Formula	Space group	Method	Computed least direct gap [eV]	Computed band gap with spin-orbit coupling [eV]
K3TaNb2O12B2	Cm	HSE06 hybrid DFT	3.97	3.86
SrLaAlHfO6	R3	HSE06 hybrid DFT	6.24	6.08